Simulation summary

| Compound | Space group | System | Theory | Result |
|---|---|---|---|---|
| monoclinic LiAg₂FeF₆ | P2₁/c, no. 14 | - | PBE+U | largest local magnetic moment (spin contribution) 4.420 μ_B |
| trigonal Ba₂MnSnO₆ | P3̄m1, no. 164 | [0001] axis strained uniaxially by +0.5% | GGA-PBE | largest local magnetic moment (spin contribution) 2.764 μ_B; ΔE vs. the undeformed cell 0.187 meV per atom; uniaxial stress (+ tensile, − compressive) 1.015 GPa |